Calculated properties

amorphous InGaZnO4, O atom (bonded to 2 In and 1 Zn; 3.83 Å from the defect) at interstitial H (charge -1; as a hydroxyl; nearest metals Zn at 2.6 Å, Zn at 2.7 Å, In at 2.7 Å, Ga at 3.1 Å and Ga at 3.3 Å) | LAK on r2SCAN geometries (remark: such values missed their lab check; a learned potential made the glass; metals trap two of the electrons, and in HSE06 such forms are almost never as stable as charge +1; includes a lasting rearrangement of the glass) | ¹⁷O quadrupolar coupling constant C_Q 5.26 MHz